First-principles data

* alpha-Ta2C, (0001) plane strained biaxially by -3.6%, remaining dimensions unchanged: DFT-r2SCAN (remark: doubtful) mean Fermi speed 4.494 10⁵ m/s
* HfAu2Al in Fm-3m, #225: TPSS (remark: doubtful) mean Fermi speed 7.996 10⁵ m/s
* V2C in P-3m1: DFT-PBEsol (remark: doubtful) mean Fermi speed 2.015 10⁵ m/s
* CoTe in P63/mmc: DFT-PBEsol mean Fermi speed 3.733 10⁵ m/s, direction-averaged Drude plasma frequency 4.869 eV, Drude ħω_p (c-axis component) 5.068 eV, orientation-averaged ρλ product 9.856 10⁻¹⁶ Ω m², product of resistivity and electron mean free path in the ab plane 10.25 10⁻¹⁶ Ω m², ρ0λ along c 9.147 10⁻¹⁶ Ω m²
* CuCd in P4/mmm, #123, constrained to the PdCd lattice: DFT (LDA) (remark: doubtful) mean Fermi speed 13.97 10⁵ m/s
* hcp Mg in P6_3/mmc, #194, +1% (0001) biaxial strain: DFT-r2SCAN (remark: doubtful) mean Fermi speed 9.260 10⁵ m/s
* Ag in Fm-3m: PBEsol+SOC mean Fermi speed 14.12 10⁵ m/s
* AlRh in P3m1: DFT-PBE (remark: doubtful) mean Fermi speed 4.504 10⁵ m/s